Simulation summary

Formula, Case, Functional, Remark, Standard-state Gibbs free energy change (25 °C) [kJ/mol]
"the aqueous conversion of [Ru(CH3N5)2(OH)2(H2O)2]⁺ (octahedral, doublet, ligand bound by 2 ring N, protonated at ring N ×2) to [Ru(CH2N5)(CH3N5)(OH)(H2O)3]⁺ (octahedral, doublet, ligand bound by 2 ring N, protonated at ring N)", "balanced by liquid water; ligand, in any protonation state: 5-aminotetrazolate", LC-ωPBE-D3(BJ)/SMD//B3LYP-D4 with no outer waters, not checked against measurements, 20.9
"aqueous conversion of [WO2F2(H2O)2] (octahedral, singlet) to [WOF2(OH)2(H2O)] (octahedral, singlet)", liquid water as the balancing species, ωB97M-V/SMD//B3LYP-D4 with 12 explicit outer waters and a learned potential's vibrations, not checked against measurements; unsure by about 10 kJ/mol, 17.0
"aqueous conversion of [WO2(C2H5O2)(OH)(H2O)] (distorted octahedral, singlet, ligand bound by 1 alcohol O and 1 alcohol OH, protonated at coordinated alcohol O) to [WO2(C2H5O2)(OH)] (trigonal bipyramidal, singlet, ligand bound by 1 alcohol O and 1 alcohol OH, protonated at coordinated alcohol O)", "balanced by liquid water; ligand, in any protonation state: ethylene glycol", PBE0-D3(BJ)/SMD//B3LYP-D4 with no outer waters, not checked against measurements, 4.6
"aqueous conversion of [GaF4(H2O)2]⁻ (octahedral, singlet) to [GaF4]⁻ (tetrahedral, singlet)", liquid water as the balancing species, PBE0-D3(BJ)/SMD//B3LYP-D4 with no outer waters, not checked against measurements, -28.0
"the aqueous conversion of [Cu(C2F3O2)(H2O)3] (distorted tetrahedral, singlet, ligand bound by 1 carboxyl O) to [Cu(C2F3O2)(H2O)] (linear, singlet, ligand bound by 1 carboxyl O)", "balanced by liquid water; ligand, in any protonation state: trifluoroacetate", LC-ωPBE-D3(BJ)/SMD//B3LYP-D4 with no outer waters, not checked against measurements, -20.5
"aqueous conversion of [CeBr(H2O)8]²⁺ (tricapped trigonal prismatic, doublet) to [CeBr(H2O)7]²⁺ (dodecahedral, doublet)", liquid water as the balancing species, ωB97M-V/SMD//B3LYP-D4 with no outer waters, not checked against measurements, 4.1
"the aqueous conversion of [FeF3(H2O)3] (octahedral, sextet) to [FeF3(H2O)2] (trigonal bipyramidal, sextet)", balanced by liquid water, LC-ωPBE-D3(BJ)/SMD//B3LYP-D4 with no outer waters, not checked against measurements, 2.2
"the aqueous conversion of [Ti(C6H5O)(OH)3(H2O)] (distorted trigonal bipyramidal, singlet, ligand bound by 1 phenolic O) to [Ti(C6H6O)(OH)4] (trigonal bipyramidal, singlet, ligand bound by 1 phenolic OH)", "balanced by liquid water; ligand, in any protonation state: phenolate", PBE0-D3(BJ)/SMD//B3LYP-D4 with no outer waters, not checked against measurements, 18.1
"aqueous conversion of [CuI(H2O)3] (distorted tetrahedral, singlet) to [CuI(H2O)2] (trigonal planar, singlet)", liquid water as the balancing species, r2SCAN-D4/SMD//B3LYP-D4 with no outer waters, not checked against measurements, -5.1
"aqueous conversion of [B(C6H5O2)(OH)2] (trigonal planar, singlet, ligand bound by 1 phenolic O, protonated at phenolic O) to [B(C6H4O2)(OH)] (trigonal planar, singlet, ligand bound by 2 phenolic O)", "balanced by liquid water; ligand, in any protonation state: catecholate", PBE0-D3(BJ)/SMD//B3LYP-D4 with no outer waters, not checked against measurements, -4.2
"the aqueous conversion of [Si(C2H4NO2)(OH)5]²⁻ (octahedral, singlet, ligand bound by 1 amine N) to [SiO2(C2H4NO2)(OH)]²⁻ (tetrahedral, singlet, ligand bound by 1 amine N)", "balanced by liquid water; ligand, in any protonation state: glycinate", ωB97M-V/SMD//B3LYP-D4 with no outer waters, not checked against measurements, 9.6
"aqueous conversion of [Ta(O2)(OH)4(H2O)]⁻ (distorted pentagonal bipyramidal, singlet, ligand bound by 2 O) to [TaO(O2)(OH)2(H2O)]⁻ (octahedral, singlet, ligand bound by 2 O)", "balanced by liquid water; ligand, in any protonation state: peroxide", PBE0-D3(BJ)/SMD//B3LYP-D4 with no outer waters, not checked against measurements, 3.2